First-principles data

With HISS, we obtain for a near-interface O dangling bond back-bonded to three Hf for amorphous HfO2 on monolayer WS2 (1.5 Å into the amorphous HfO2 from interface 2) (remark: one site in one model; shallow levels aren't counted; the defect moves or rebonds away from this site) a ground-state charge for an electron chemical potential at the VBM of monolayer WS2 of 1 e and a charge state with the lowest formation energy for EF at the CBM of ML WS2 of -1 e.